monoclinic Sc<sub>2</sub>WMoC<sub>3</sub> (scandium tungsten molybdenum carbide) (No. 8) was studied in r²SCAN, where its absorption of a small sphere in water (400 to 700 nm) equals 16 μm²/μm³ and its absorption of a small sphere in water (700 to 1350 nm) equals 5.9 μm²/μm³.

hexagonal Pd<sub>6</sub>InSb<sub>2</sub> (palladium indium antimonide) (No. 189) was studied in r²SCAN, where its colour CIELAB (L*) equals 81, its colour CIELAB (a*) equals 0.00, its colour CIELAB (b*) equals 8 and its colour CIELAB (C*) equals 8.

Within r²SCAN, Na2ClF (P4/nmm) is found to have an electron density of states mass of 0.47 m_e, an effective density of conduction states at 300 K of 8.1e+18 per cm³, a distance to the next conduction band of 2.07 eV, a hole mass of 5.0 m_e, a hole density of states mass of 12 m_e and an effective density of valence states at 300 K of 1e+21 per cm³.

Within r2SCAN+rVV10, monoclinic C<sub>16</sub>H<sub>16</sub>NOP (No. 4) is found to have a distance to the next valence band of 0.00 eV.

Within r2SCAN+U, La2NiIrO6 (P21/c) is found to have a bulk over shear modulus of 3.11, a longitudinal sound speed of 5.43 km/s, a transverse sound speed of 2.58 km/s, a mean sound speed of 2.90 km/s, a Debye temperature of 372 K and a minimum lattice thermal conductivity of 1.1 W/(m K).

Within r²SCAN, monoclinic NiPdGe<sub>2</sub> (nickel palladium germanide) (No. 11) is found to have a volume of 14.7 Å³ per atom.

trigonal Gd<sub>2</sub>GeI<sub>2</sub> (No. 164) was studied in r2SCAN+rVV10, where its electron density of states mass equals 1.2 m_e, its effective density of conduction states at 300 K equals 3.2e+19 per cm³, its distance to the next conduction band of its spin equals 0.00 eV, its hole mass equals 1.3 m_e, its hole density of states mass equals 2.0 m_e and its effective density of valence states at 300 K equals 7.3e+19 per cm³.

Within r2SCAN+rVV10, tetragonal Nb<sub>2</sub>S (niobium sulfide) (No. 129) is found to have an elastic constant (C11) of 286 GPa, an elastic constant (C12) of 124 GPa, an elastic constant (C13) of 42.5 GPa, an elastic constant (C33) of 92.9 GPa, an elastic constant (C44) of 37.7 GPa and an elastic constant (C66) of 115 GPa.

Within r²SCAN, tetragonal Hf<sub>2</sub>TiAlN (hafnium titanium aluminum nitride) (No. 123) is found to have a plasma frequency of 2.25 eV, a rms Fermi velocity of 3.24 ×10⁵ m/s, a resistivity times mean free path of 33.1 ×10⁻¹⁶ Ω m², a lowest plasma frequency of 2.08 eV, a highest plasma frequency of 2.55 eV and a resistivity times mean free path along best axis of 24.7 ×10⁻¹⁶ Ω m².

tetragonal Ba<sub>2</sub>Au<sub>4</sub>GaSi<sub>3</sub> (barium gold gallium silicide) (No. 115) was studied in r²SCAN, where its unscreened plasma energy of free electrons equals 4.96 eV, its least unscreened plasma energy over polarisations equals 4.13 eV, its lowest plasmon equals 12.16 eV, its plasmonic quality −ε1/ε2 at 633 nm equals 0.28, its sunlight absorbed by an opaque piece equals 40 % and its daylight through a 10 nm film equals 30 %.

I-Cu2MoS4 (I-42m) was studied in r2SCAN+rVV10, where its volume equals 20.8 Å³ per atom.

Within r²SCAN, trigonal La-Ag-Sn compound LaAg<sub>8</sub>Sn<sub>3</sub> (No. 156) is found to have an interband ε2 (0.5 eV) of 125, an interband ε2 (0.75 eV) of 68, an interband ε2 (1 eV) of 57, an interband ε2 (1.25 eV) of 56, an interband ε2 (1.5 eV) of 41 and an interband ε2 (2 eV) of 21.